First-principles data

Q: What does r2SCAN + harmonic transition-state theory give for fluorine interstitial migration in hexagonal niobium nitride (space group P-6m2) (along the fastest direction [001], p(F2) = 1 bar, assuming a dilute solution and no compound formation) (remark: not checked against measurements)?
A: The common logarithm of the permeability coefficient in atoms per metre per second at 100 °C is -30.3, the common logarithm of the permeability coefficient in atoms per metre per second at 400 °C is -8.9 and the common logarithm of the permeability coefficient in atoms per metre per second at 800 °C is 1.1.